DFT results

Q: What does r2SCAN+rVV10 give for the (1 1 0) facet of FeRh2In (Fm-3m) (6.5 Å thick)?
A: The work function is 4.62 eV.